| crystal | symmetry | case | functional | remark | result |
|---|---|---|---|---|---|
| the fourth transition state in the aqueous cleavage of the Si-Ge bond of Si(GeH3)(OH)2-GeH3 (a cluster model of SiGe) by H2F3⁻ | - | 3 further explicit waters, etchant at 1 mol/L, associative path; at this point: 5 H transfers | B3LYP-D4/C-PCM | - | silicon–germanium separation along the bond to the leaving group 4.121 angstrom; imaginary frequency magnitude 1238 cm^-1 |
| gaseous RhI2⁺ | - | triplet, rearranged, cation of: rhodium diiodide | ωB97X-D3(BJ) | - | zero-point vibrational energy 0.031 eV |
| decomposition of adsorbed Si2Cl6 to 2 SiCl3* on tetragonal MoSi2(112) terminated by Si | - | - | rev-vdW-DF2 | this method missed its lab check; the path may rise further; only an estimate, as no saddle converged | activation energy from the adsorbed reactant 0.51 eV; saddle-point energy with respect to the gaseous reactant -0.07 eV |
| polar Pca2₁ Hf0.5Zr0.5O2 containing Ca on 3.12% of cation sites together with compensating O-site vacancies on 1.56% of O sites | - | film orientation (001), biaxial strain 0%, one Zr16Hf15CaO63 SQS, switching path: uniform, via tetragonal | HSE06 on r2SCAN+rVV10 geometries | not checked against measurements | polarization switching barrier 47.5 meV per formula unit |
| SiO2 on Si0.75Ge0.25(110) strained to Si | - | Si dangling bond (backed by three Si, a centre of the Pb family) with added F near the interface, 0.8 Å into the Si0.75Ge0.25 from interface 2 | r²SCAN | one site in one model; the site was built around H, so may be tight; a lower structure may be missing; not checked against measurements | passivation reaction energy E_r (products minus reactants) using F2 molecules as the reference, with the Fermi level halfway between the Si0.75Ge0.25 band edges -4.66 eV; passivation reaction energy (negative if exothermic) from HF, releasing 1/2 H2 (Fermi level at mid-gap of Si0.75Ge0.25) -1.84 eV |
| homogeneous gas reaction WOF4 + NH3 → W(NH2)(OH)F4 (addition route) | - | - | PBE0-D3(BJ)//ωB97X-D3(BJ) | not checked against measurements | 298 K reaction enthalpy 2.8 kJ/mol |
| the aqueous cleavage of the Si-N bond of SiF3-N(SiH3)2 (a cluster model of silicon nitride) by NH2O⁻ | - | 3 further explicit waters, etchant at 1 mol/L, associative path | ωB97M-V/SMD//B3LYP-D4 | this method missed its lab check; in ωB97M-V/SMD it lies below a neighboring minimum, so is no barrier from that side | Gibbs free energy of TS6 (Si-N bond cleavage) relative to the separated reactants at 25 °C -71.5 kJ/mol |
| the reaction CHCH(CH)O* + O* → CHCH(C)O* + OH* on Ir(211) | - | - | optB88-vdW//rev-vdW-DF2 | the same calculation in rev-vdW-DF2 missed its lab check | activation barrier from reactants adsorbed at infinite separation 1.74 eV |
| beta-gallium sesquioxide | - | nickel hopping between interstitial positions, path: the lowest for long-range travel along one line, charge +1 | PBEsol | a rival form or path lies close; the supercell may bias an open shell's anisotropy; not checked against measurements | biaxial strain sensitivity of the activation energy for migration, (001) plane, tension positive 6 meV/%; strain sensitivity of the diffusion (migration) barrier, ∂E_m/∂ε, uniaxial stress along [100], tension positive -5 meV/% |
| monoclinic ZrO2 | P21/c | B on Zr's site | r²SCAN | - | no. of unpaired e⁻ (charge +2) 1; no. of unpaired e⁻ (charge +1) 0.0; no. of unpaired e⁻ (charge 0) 1; no. of unpaired e⁻ (charge -1) 0.0 |
| amorphous HfO2 with 6.7 OH per nm² | - | reaction O-H* + HfCp(NMe2)3 → O-Hf(C5H5)(NMe2)2* + HNMe2 (HfCp(NMe2)3 = (cyclopentadienyl)tris(dimethylamido)hafnium) at a full inhibitor layer of benzenethiol (bound by PhSH + OH* → C6H5S* + H2O; 4.2 per nm²), 1.19 nm² cell | rev-vdW-DF2//r2SCAN+rVV10 | not checked against measurements; a higher saddle may lie on the way; a surface atom is drawn up, over an unknown barrier; an unconfirmed saddle; one patch of a glass that a learned potential made | TS energy relative to separated reactants 2.64 eV; transition-state energy relative to the adsorbed state 3.38 eV; inhibitor-induced shift in transition-state energy (inhibited minus uninhibited surface, each at its best site) 4.04 eV |
| neodymium aluminum oxide perovskite | R-3c, #167 | - | r2SCAN+rVV10 with PBEsol's Born charges and ε∞ | functionals give different space groups | static k value (at 0 K) 23.0 |
| vacancy of W beside an adatom of H in free-standing monolayer 2H-WS2 | - | - | dielectric-dependent range-separated hybrid r2SCAN | such values missed their lab check | trap level E_t − E_v (+/0) 0.61 eV; trap depth E_c − E_t (+/0) 2.32 eV; CTL (+1/0) w.r.t. vacuum -5.82 eV; trap level E_t − E_v (0/-) 1.62 eV; trap depth E_c − E_t (0/-) 1.31 eV; CTL (0/-1) w.r.t. vacuum -4.81 eV |
| hexagonal SiC (carborundum) | P6_3mc, #186 | 4H phase, isotropic tensile stress | r²SCAN | - | mean stress σ_m in hydrostatic tension at 12% mean normal strain 38.7 GPa; mean stress σ_m in hydrostatic tension at 14% mean normal strain 39.8 GPa; mean stress σ_m in hydrostatic tension at 16% mean normal strain 40.1 GPa; mean stress σ_m in hydrostatic tension at 18% mean normal strain 39.7 GPa |
| gaseous BH(AsH3) | - | name: (arsine)hydridoboron | ωB97M-V without VV10//ωB97X-D3(BJ) | not checked against measurements; a ground state's spin is unsure; a species has a lower, rearranged form | average static electronic dipole polarizability 8.86 Å^3 |
| a-SiO2 surface at a coverage of 4.1 Si-CH3 nm⁻² | - | etch step (*O)3Si(CH3) + HF(g) + NH3(g) → (*O)2SiF(CH3) + *OH + NH3(g) (HF breaking the Si-O back bond, with NH3 as the proton's relay), at the Si atom initially coordinated to three O at 1.62, 1.64 and 1.67 Å and one C at 1.85 Å, breaking the 1.62 Å bond, 1.45 nm² supercell | transition-state theory on r2SCAN+rVV10 | this method missed its lab check on barriers; may include the release of crowding strain; one patch of a glass that a learned potential made; one site of one small amorphous model; the products lie above the transition state | log10 of the rate constant in s⁻¹ for reaction from the adsorbed state at 25 °C 1.6; log10 of the rate constant in s⁻¹ for reaction from the adsorbed state at 250 °C 5.8; log10 of the rate constant in s⁻¹ for reaction from the adsorbed state at 600 °C 8.1 |
| the gas-phase insertion BCl3 + SiF2 → BCl2SiClF2 | - | - | PW6B95-D3(BJ)//ωB97X-D3(BJ) | the same calculation in ωB97M-V missed its lab check on activation energies | enthalpic barrier at 298 K from infinitely separated reactants along the singlet reaction path 10.9 kJ/mol |
| gas-phase ion-pair formation e⁻ + AsH2(OiPr) → AsH2⁻ + OiPr⁺ (rearranged) + e⁻ | - | - | PBE0-D3(BJ)//ωB97X-D3(BJ) | not checked against measurements | thermochemical reaction threshold ΔE(0 K) 7.20 eV |
| gas-phase reaction Al(CH3CH(CH2)CH3)2Cp → Al(CH3CH(CH2)CH3)(CH3CHCH2)Cp + CH3 | - | - | r2SCAN-D4//PBE0-D3(BJ) | not checked against measurements | ΔH_298K of reaction 292.0 kJ/mol |
| gaseous Al(NiPr2)3 | - | - | PBE0-D3(BJ) | - | Al-N bond length (central atom to ligand) 1.804 angstrom; IAO charge on the central Al 1.10 e; Q_Bader of the central Al 2.44 e |
| hexagonal LaNiZn | P-62m, #189 | r2SCAN-optimized geometry | PBEsol + Boltzmann transport with a constant mean free path | the same calculation in r2SCAN missed its lab check | low-field Hall coefficient R_0 for H ∥ a at T = 295 K -1.68 ×10⁻¹⁰ m³/C; R_H (ordinary, B → 0, B ∥ c, T = 295 K, negative if electron-like) 2.77 ×10⁻¹⁰ m³/C; 295 K ordinary Hall coeff. (low field, avg. over directions, − for electrons, + for holes) -0.200 ×10⁻¹⁰ m³/C |
| gaseous BF | - | name: boron monofluoride | binary-encounter-Bethe (BEB) theory on Hartree-Fock orbitals with an ωB97M-V threshold | not checked against measurements | maximum total electron ionization cross section σ_max 2.71 Å²; position of the maximum in the electron ionisation cross-section 87 eV |
| gas-phase dissociation SiEt3⁺ → SiEt2 + C2H5⁺ | - | - | ωB97M-V//ωB97X-D3(BJ) | not checked against measurements | ΔE of dissociation at 0 K 4.54 eV |
| elementary step CFO* + * → CF* + O* on Ru(0001) | - | - | optB88-vdW//rev-vdW-DF2 | the same calculation in rev-vdW-DF2 missed its lab check | activation energy from the adsorbed reactant 1.19 eV |
| OH-terminated amorphous Al2O3 (7.2 OH nm⁻²) | - | reaction O-H* + HBpin → O-B(pin)* + H2 (HBpin = pinacolborane), 10 Pa gas pressure, 1.11 nm² cell | transition-state theory on HSE06-D3(BJ)//r2SCAN+rVV10 | r2SCAN+rVV10 missed its lab check on sticking probabilities; a higher saddle may lie on the way; includes a surface proton's move; one patch of a glass that a learned potential made; other bonds change too; the slab has a lower form | Arrhenius activation energy E_a with the adsorbed state as initial state, T = 250 °C 0.79 eV; log10 of the first-order rate constant for reaction of the adsorbed species, in s⁻¹, at 250 °C 5.0 |
| bare, unpassivated amorphous InGaZnO4 | - | surface Zn atom (bonded to 3 O, and to N of the adsorbate; 1.7 Å below the adsorbate-free surface's top heavy atom) beside intact adsorbed N2O, adsorbed at an areal density of 0.86/nm² | PBEsol ΔSCF on r2SCAN+rVV10 geometries | its lab check passed, but had no case like this; one small patch, and a learned potential made the glass | binding energy offset of the zinc 2p3/2 photoemission peak from the substrate's own peak 0.69 eV |
| gas-phase dissociation Sn(dmamp)2⁺ → Sn(dmamp)⁺ + dmamp | - | dmamp: 1-dimethylamino-2-methyl-2-propoxo | ωB97M-V//ωB97X-D3(BJ) | not checked against measurements | ΔE of dissociation at 0 K 2.67 eV |
| WSi2 | I4/mmm | Au migration by the vacancy mechanism, on Si's site, paired with a vacancy of Si | r²SCAN | - | net Bader charge of the Au atom in the transition state -1.07 e; m_Au at the TS 0.0 μB; relaxation volume at the saddle point 7.7 Å^3; d_min(Au-Si) at the TS 2.48 angstrom; d_min(Au-W) at the TS 2.69 angstrom |
| clean AlAs(110) | - | reaction Bi (adatom) + As (top layer) → Bi (top layer) + As (adatom) (an adatom's exchange into the top layer), 1.36 nm² cell | RPBE//r2SCAN+rVV10 | not checked against measurements; a lower path may exist | activation energy 1.60 eV; E_a,rev 0.72 eV |
| wurtzite ZnO with Ca on 8.33% of the cation sites | - | stress-free, one quasi-random Zn44Ca4O48 cell, single domain | LDA | not checked against measurements | C11 208 GPa; C12 134 GPa; C13 120 GPa; C33 200 GPa; C44 36 GPa |
| reaction ZnFI⁺(g) → ZnI(g) + F⁺(g) | - | - | ωB97M-V//ωB97X-D3(BJ) | not checked against measurements | ΔE of dissociation at 0 K 12.43 eV |
| isolated Ne⁰–Tc⁰ atom pair | - | most stable electronic state found, E = 0 for the dissociated atoms | scalar-relativistic ωB97M-V | not checked against measurements | interaction potential at an internuclear distance of 0.5 Å 867.4 eV; interaction potential at an internuclear distance of 0.6 Å 473.0 eV; interaction potential at an internuclear distance of 0.7 Å 268.7 eV; interaction potential at an internuclear distance of 0.8 Å 162.4 eV; interaction potential at an internuclear distance of 0.9 Å 103.8 eV; interaction potential at an internuclear distance of 1 Å 68.41 eV |